First-principles data

Compound, Space group, System, Functional, Remark, Result, measured
PrAu₂Cd, Fm3̄m, +2.25% biaxial strain parallel to (001), DFT (PBEsol), not the ground state, D_calc 12.45 g/cm3; average nearest-neighbour interatomic distance 3.040 Å; minimum first-shell coordination distance d_min of Au 3.040 Å; largest Au–ligand distance in the first coordination shell 3.040 Å; lattice strain Δd/d_0 of the (001) planes -2.970 %, -
Hg₄S₂SeTe, Pmmm, -, DFT (r2SCAN), -, D_calc 9.390 g/cm3; average nearest-neighbour interatomic distance 2.819 Å; unit-cell edge length a 4.035 Å; b 5.809 Å; lattice parameter c 8.095 Å; average Hg-site bond length (6 nearest neighbors) 2.874 Å, -
CdSnSeTe, Pmm2, -, DFT-LDA, -, D_calc 6.791 g/cm3; average nearest-neighbour interatomic distance 2.801 Å; unit-cell edge length a 4.297 Å; b 5.709 Å; lattice parameter c 4.364 Å; average Sn-site bond length (4 nearest neighbors) 2.918 Å, -
CuAu-I ordered InGaAs2, P-4m2, -, DFT (PBE), -, D_calc 5.214 g/cm3; average nearest-neighbour interatomic distance 2.554 Å; unit-cell edge length a 4.214 Å; lattice parameter c 5.996 Å; average As-site bond length (4 nearest neighbors) 2.588 Å, -
Al3V3N8, P-6, -, DFT (PBEsol), -, D_calc 3.307 g/cm3; average nearest-neighbour interatomic distance 1.776 Å; unit-cell edge length a 8.024 Å; lattice parameter c 3.114 Å; average Al-site bond length (4 nearest neighbors) 1.874 Å, -
KErH₂, P3̄m1, -, DFT (PBEsol), -, D_calc 4.325 g/cm3; average nearest-neighbour interatomic distance 2.548 Å; unit-cell edge length a 3.584 Å; lattice parameter c 7.192 Å; average Er-site bond length (6 nearest neighbors) 2.280 Å, -
GeC, P6₃/mmc, -, PBE+D3(BJ), -, D_calc 3.988 g/cm3; average nearest-neighbour interatomic distance 1.864 Å; unit-cell edge length a 3.228 Å; lattice parameter c 7.809 Å; average Ge-site bond length (3 nearest neighbors) 1.864 Å, -
GeZr3O8, Pmm2, -, DFT-LDA, -, D_calc 6.155 g/cm3; average nearest-neighbour interatomic distance 1.951 Å; unit-cell edge length a 3.501 Å; b 7.000 Å; lattice parameter c 5.222 Å; average Ge-site bond length (8 nearest neighbors) 2.168 Å, -
YMnS₃, Pm3̄m, -, DFT (PBEsol), -, D_calc 4.316 g/cm3; average nearest-neighbour interatomic distance 2.447 Å; unit-cell edge length a 4.520 Å; average Mn-site bond length (6 nearest neighbors) 2.260 Å, -
HfTiCN, P4/mmm, -, DFT (PBEsol), -, D_calc 9.749 g/cm3; average nearest-neighbour interatomic distance 2.198 Å; unit-cell edge length a 3.109 Å; lattice parameter c 4.447 Å; average Ti-site bond length (6 nearest neighbors) 2.207 Å, -
Pb₂HfSnO₆, P4/mmm, -, DFT (PBE), -, D_calc 9.456 g/cm3; average nearest-neighbour interatomic distance 2.233 Å; unit-cell edge length a 4.152 Å; lattice parameter c 8.228 Å; average Hf-site bond length (6 nearest neighbors) 2.073 Å, -
Hf2Nb2TiC5, R3m, -, DFT (PBEsol), -, D_calc 9.602 g/cm3; average nearest-neighbour interatomic distance 2.227 Å; unit-cell edge length a 3.171 Å; lattice parameter c 38.78 Å; average Ti-site bond length (6 nearest neighbors) 2.196 Å, -
Er, Fm-3m, -1.6% uniaxial strain along [001], DFT (PBEsol), -, D_calc 9.182 g/cm3; average nearest-neighbour interatomic distance 3.484 Å; minimum first-shell coordination distance d_min of Er 3.484 Å; largest Er–ligand distance in the first coordination shell 3.525 Å; average transverse strain 0.707 %, unstrained Er (P63/mmc): density = 9066 kg/m³ (298 K)
Au₂PbSnO₄, P3̄m1, -, DFT (PBE), -, D_calc 9.200 g/cm3, -
EuGeSb₂, P3m1, -, DFT (PBEsol), -, D_calc 6.001 g/cm3; average nearest-neighbour interatomic distance 2.758 Å; unit-cell edge length a 4.024 Å; lattice parameter c 9.239 Å; average Ge-site bond length (4 nearest neighbors) 2.646 Å, -
SCl, Aea2, -, r²SCAN+D3(BJ), -, D_calc 2.094 g/cm3; average nearest-neighbour interatomic distance 2.007 Å; unit-cell edge length a 12.93 Å; b 6.555 Å; lattice parameter c 5.055 Å; mean distance between the Cl site and its first-shell neighbors 2.092 Å, -
NiAuCuAl, F4̄3m, -, DFT (PBE), -, D_calc 10.46 g/cm3; average nearest-neighbour interatomic distance 2.614 Å; unit-cell edge length a 6.036 Å; average Au-site bond length (8 nearest neighbors) 2.614 Å, -
spinel CdIn₂O₄, -, -, DFT (PBE), -, D_calc 6.698 g/cm3; average nearest-neighbour interatomic distance 2.212 Å; unit-cell edge length a 9.304 Å; average In-site bond length (6 nearest neighbors) 2.209 Å, "density = 6.92 g/cm³ (spinel, powder), a = 9.166 Å (spinel, powder)"
BaCaZrTiO₆, F4̄3m, -, DFT (PBE), -, D_calc 5.099 g/cm3; average nearest-neighbour interatomic distance 2.166 Å; unit-cell edge length a 8.130 Å; average Ba-site bond length (12 nearest neighbors) 2.875 Å, -
HfW₂TaO₈, P2/m, -, DFT (PBEsol), -, D_calc 10.21 g/cm3; average nearest-neighbour interatomic distance 1.995 Å; unit-cell edge length a 4.923 Å; b 2.869 Å; lattice parameter c 9.848 Å; β angle of the conventional unit cell 90.91 degrees, -
tetragonal SrTiO₃, -, -, DFT (PBEsol), -, D_calc 5.183 g/cm3; average nearest-neighbour interatomic distance 2.084 Å; unit-cell edge length a 5.487 Å; lattice parameter c 7.809 Å; average Ti-site bond length (6 nearest neighbors) 1.950 Å, "a = 5.51, c = 7.798 Å (tetragonal, below 105 K); SrTiO3 (Pm-3m): density = 5.13 g/cm³ (specific gravity)"
BaTaO₃, P6₃/mmc, -, DFT (PBEsol), -, D_calc 8.448 g/cm3; average nearest-neighbour interatomic distance 2.225 Å; unit-cell edge length a 5.942 Å; lattice parameter c 9.420 Å; average Ta-site bond length (6 nearest neighbors) 2.053 Å, -
In₃PAs₂, C2, "C2-type order, 56% pairs of dissimilar atoms", DFT (r2SCAN), -, D_calc 5.278 g/cm3; average nearest-neighbour interatomic distance 2.592 Å; unit-cell edge length a 13.51 Å; b 6.035 Å; lattice parameter c 8.548 Å; β angle of the conventional unit cell 108.5 degrees, -
Au₂PdSn₂Sb, P4̄m2, -, DFT (PBEsol), -, D_calc 10.47 g/cm3; average nearest-neighbour interatomic distance 2.803 Å; unit-cell edge length a 4.636 Å; lattice parameter c 6.345 Å; average Pd-site bond length (4 nearest neighbors) 2.791 Å, -